Computed values

* BaMn2As2 (I4/mmm), neutral Ba vacancy, 25-atom cell: DFT (PBE) N(E) within ~0.4 eV of E<sub>F</sub> 0.380 states/eV per atom, net spin magnetic moment per cell 0.000 μ_B, highest spin magnetic moment among all atomic sites 3.609 μ_B
* PtHg2GaPb2 (R-3m): r2SCAN+rVV10 N(E) within ~0.4 eV of E<sub>F</sub> 0.350 states/eV per atom
* SnSTe (P3m1, no. 156), antimony incorporated on the tellurium sublattice (site 2 of 2), 1 in 8: DFT (LDA) N(E) within ~0.4 eV of E<sub>F</sub> 0.445 states/eV per atom
* TiZrCN (R3m): DFT (PBEsol) N(E) within ~0.4 eV of E<sub>F</sub> 0.326 states/eV per atom